Simulation summary

- cubic zirconium nitride in Fm-3m, (110)[1-10] shear superimposed on a constant hydrostatic tensile stress of 2 GPa, other stress components relaxed, stress and strain relative to the hydrostatic state: DFT-r2SCAN (remark: past the first instability in r2SCAN) enthalpy of deformation (14% strain in shear) 140.7 meV/atom, enthalpy of deformation (17.5% strain in shear) 205.7 meV/atom, enthalpy of deformation (21% strain in shear) 270.5 meV/atom, enthalpy of deformation (24.5% strain in shear) 332.9 meV/atom
- TaAl3 in I4/mmm, D022 structure, under a constant hydrostatic pressure of 4 GPa, in shear on (001) along [010], other stresses relaxed, stress and strain counted from the hydrostatic state: DFT-r2SCAN enthalpy of deformation (1.4% strain in shear) 1.2 meV/atom, enthalpy of deformation (3.5% strain in shear) 7.4 meV/atom, enthalpy of deformation (7% strain in shear) 29.1 meV/atom, enthalpy of deformation (10.5% strain in shear) 63.9 meV/atom, enthalpy of deformation (14% strain in shear) 110.1 meV/atom, enthalpy of deformation (17.5% strain in shear) 165.0 meV/atom
- cubic gallium antimonide in F-43m, uniaxial tension along [111] superimposed on a constant hydrostatic pressure of 4 GPa, other stress components relaxed, stress and strain relative to the hydrostatic state: DFT-r2SCAN strain enthalpy at 1% tensile strain 1.0 meV/atom, strain enthalpy at 2.5% tensile strain 6.1 meV/atom, strain enthalpy at 5% tensile strain 23.9 meV/atom, strain enthalpy at 7.5% tensile strain 52.2 meV/atom, strain enthalpy at 10% tensile strain 89.8 meV/atom, strain enthalpy at 12.5% tensile strain 135.3 meV/atom
- RuSi in Pm-3m, under a constant hydrostatic pressure of 8 GPa, in shear on (110) along [001], other stresses relaxed, stress and strain counted from the hydrostatic state: DFT-r2SCAN (remark: past the first instability in r2SCAN) enthalpy of deformation (35% strain in shear) 366.1 meV/atom